With PBEsol at r2SCAN's lattice, we obtain for the aluminum-aluminum pair (Al_Si–Al_Si) in quartz (SiO2) (#154) (charge -1, C1 symmetry) a mean Al–O distance (defect Al to 3 O neighbours) of 1.730 Å. With HSE06 at r2SCAN's lattice, we obtain for gallium-site aluminum in InGaZnO4 (#10) (Ga and Zn ordered in rows, charge 0, Cs symmetry) a mean Al–O distance (defect Al to 3 O neighbours) of 1.818 Å.